silanol-terminated SiO2(101) in the α-cristobalite structure, αOH = 4.9 OH/nm² (single silanols only), reaction O-SiH3* + N2H4 → O-SiH2(NHNH2)* + H2 (co-reactant's ligand exchange; following O-H* + SiH3(NiPr2) → O-SiH3* + HNiPr2; the grafted Si is bonded to one O of the surface), slab model with a 1.63 nm² lateral cell; rev-vdW-DF2//r2SCAN+rVV10 (remark: r2SCAN+rVV10 missed its lab check on barriers; a higher saddle may lie on the way); forward reaction barrier from the adsorbed state 1.39 eV; transition state energy with respect to the isolated reactants 0.46 eV; Eb,rev referenced to the adsorbed products 1.42 eV
2×1-reconstructed Si(001), otherwise Br-terminated, reaction PH3(g) → PH2* + H* (dissociative adsorption) at the two atoms of one dimer (bare Si and bare Si), slab model with a 2.36 nm² lateral cell; RPBE//r2SCAN+rVV10 (remark: r2SCAN+rVV10 missed its lab check on barriers); forward reaction barrier from the adsorbed state 0.63 eV; transition state energy with respect to the isolated reactants -0.11 eV; Ea,rev 1.58 eV